{"formula": "Hf3Zr4In", "sg": "Pmm2", "xc": "MACE-MPA-0 (machine-learned potential)", "bulk modulus [GPa]": 98}